Simulation summary

We ran GGA-PBEsol on a neutral missing magnesium atom (site 3 of 3) in Mg5Ni3O8 [R-3m] (32 atoms per supercell) and found that its total magnetic moment per cell is 10 Bohr magnetons and its maximum atom-resolved spin moment is 1.515 Bohr magnetons.
When a tungsten atom occupying a bismuth lattice site in Bi4Si3O12 [I-43d] (on 1 of 8 sublattice sites) is calculated with GGA-PBEsol, the total magnetic moment per cell is 3 Bohr magnetons.
When a sulfur atom occupying a chlorine lattice site in Rb3LaCl6 [R-3] (on 1 of 18 sublattice sites) is calculated with GGA-PBEsol, the total magnetic moment per cell is 1 Bohr magnetons and the maximum atom-resolved spin moment is 0.743 Bohr magnetons.
When a neutral native rubidium interstitial in Rb2MnSe2 [Ibam] (30 atoms per supercell) is calculated with GGA-PBEsol (remark: not the ground state), the total magnetic moment per cell is 29 Bohr magnetons and the maximum atom-resolved spin moment is 4.168 Bohr magnetons.
We ran r²SCAN+D4 on a barium atom occupying a potassium lattice site in KBrF4 [I4/mcm] (on 1 of 4 sublattice sites) and found that its total magnetic moment per cell is 1 Bohr magnetons and its maximum atom-resolved spin moment is 0.192 Bohr magnetons.
We ran GGA-PBEsol on a neutral missing aluminum atom in CrAlF6 [R-3] (32 atoms per supercell) and found that its total magnetic moment per cell is 9 Bohr magnetons and its maximum atom-resolved spin moment is 2.489 Bohr magnetons.
We ran r²SCAN+D3(BJ) on a phosphorus atom occupying a selenium lattice site (site 2 of 4) in Hf2SnS2Se4 [P3m1] (on 1 of 16 sublattice sites) (remark: doubtful: the moment doesn't fit the electron count, so bands are partly filled on this k-mesh) and found that its total magnetic moment per cell is 0.556 Bohr magnetons and its maximum atom-resolved spin moment is 0.121 Bohr magnetons.
We ran mTASK on Pt substituting for Cu in AgCu2PS4 [Pmn21] (1 in 8) and found that its total magnetic moment per cell is 1 Bohr magnetons and its maximum atom-resolved spin moment is 0.438 Bohr magnetons.